First-principles data

antifluorite Li<sub>2</sub>Se was studied in r2SCAN+rVV10, where its formation energy equals -1.42 eV atom⁻¹. When Li2Se (Fm-3m) is measured, the formation enthalpy is -1.388 eV/atom.
Within PBE, BiPtMg (space group F-43m) is found to have a formation energy of -0.55 eV atom⁻¹.